First-principles data

- Cd2OTe in I-42d, No. 122, -1.5% biaxial strain in the (100) plane: PET-OMAD-S (machine-learned potential) volume 23.2 A^3/atom
- Mg2AgAlTe4 in I-42m, No. 121, -1.5% biaxial strain in the (100) plane, other dimensions held: DFT-PBEsol hole effective mass mh* harmonically averaged over directions 0.376 m0, E_strained − E_unstrained 4.155 meV/atom, avg. in-plane stress (+ = tension) -1.438 GPa
- ZrTa5B6 in C2/m, No. 12: SG4 near-Fermi-level density of states (DOS, window half-width ≈ 0.4 eV) 0.209 states/eV per atom
- LaY2Co4In2 in C2/m, No. 12: SevenNet-l3i5 (machine-learned potential) volume 20.3 A^3/atom
- ordered Cd0.75Hg0.25S0.25Se0.75 in Pm, No. 6: DFT (LDA) computed direct band gap 0.266 eV
- C8H4N2Se2 in P2_1/c, No. 14: DD-r2SCANH computed direct band gap 4.838 eV
- Ta4Mo3 in P6/mmm: DFT-HSE06 volume 17.3 A^3/atom
- InSc2Al4N7 in R3m, No. 160, +2% biaxial strain in the (0001) plane: DFT-r2SCAN cell parameter a 3.307 Å, cell length c 56.06 Å, calculated density 3.853 g/cm3, avg. NN distance rNN 1.951 Å, shortest Sc–neighbor distance in the first coordination shell 2.063 Å, maximum first-shell bond length around scandium 2.136 Å
- PtNi2In in I-4m2: optB86b-vdW+SOC computed band gap 0.00 eV
- Nb3GeO6 in P6322: DFT-PBEsol computed band gap 0.00 eV
- LuFeSi in I4/mmm, No. 139: DFT-PBEsol computed band gap 0.00 eV
- ReB3 in R-3m, -3% biaxial strain in the (0001) plane: DFT-r2SCAN (remark: doubtful) E_strained − E_unstrained 29.73 meV/atom